{"compound": "zinc blende GaAs", "space_group": "F-43m", "system": "+1.2% uniaxial strain along [111]", "observed": "unstrained GaAs (cubic, F-43m): electron mobility 8500 cm²/(V s) (300 K); unstrained GaAs (zincblende, F-43m): hole mobility 400 cm²/(V s) (300 K, pure)", "method": "PBEsol on HSE06 bands with spin–orbit coupling", "spherically averaged electron mobility μ_n (300 K) [cm²/(V s)]": 9801, "electron mobility parallel to the applied stress at 300 K [cm²/(V s)]": 9881, "mean electron mobility transverse to the applied stress at 300 K [cm²/(V s)]": 9762, "direction-averaged hole drift mobility at 300 K [cm²/(V s)]": 546.5, "longitudinal hole mobility μ_h (along the stress, T = 300 K) [cm²/(V s)]": 233.1, "average hole mobility perpendicular to the stress at 300 K [cm²/(V s)]": 703.2}
{"compound": "YScN2", "space_group": "Pmmn", "method": "PBEsol on HSE06 bands with spin–orbit coupling", "spherically averaged electron mobility μ_n (300 K) [cm²/(V s)]": 538.5, "mean electron mobility in the plane of strain at 300 K [cm²/(V s)]": 532.7, "mobility of electrons along the normal to the strained plane at T = 300 K [cm²/(V s)]": 550.1, "direction-averaged hole drift mobility at 300 K [cm²/(V s)]": 215.8, "hole mobility at 300 K averaged over directions in the strained plane [cm²/(V s)]": 217.9, "μ_h,⊥ (⊥ to strained plane, T = 300 K) [cm²/(V s)]": 211.5}
{"compound": "sphalerite-type CdTe", "system": "+1.5% shear strain between [110] and [001]", "observed": "CdTe (F-43m): electron mobility 1050 cm²/(V s) (300 K, undoped), hole mobility 100 cm²/(V s) (300 K, undoped)", "method": "PBEsol on HSE06 bands with spin–orbit coupling", "spherically averaged electron mobility μ_n (300 K) [cm²/(V s)]": 1212, "direction-averaged hole drift mobility at 300 K [cm²/(V s)]": 101.1}
{"compound": "YSc2InN4", "space_group": "I4/mmm", "system": "+2% uniaxial strain along [110]", "method": "PBEsol on HSE06 bands with spin–orbit coupling", "spherically averaged electron mobility μ_n (300 K) [cm²/(V s)]": 202.0, "electron mobility parallel to the applied stress at 300 K [cm²/(V s)]": 272.4}